First-principles data

Task: estimate the r2SCAN+rVV10 result for Ti2Ru3Ni2Al3 in C2/m.
Answer: D(E) averaged from about 0.2 eV below to about 0.2 eV above E_F 0.531 states/eV per atom